Ba2PdS (space group Fd-3m) by r²SCAN -> reciprocal of the direction-averaged inverse hole effective mass 0.787 mₑ, energy difference ΔE with respect to the R-3m ordered configuration 0.593 meV/atom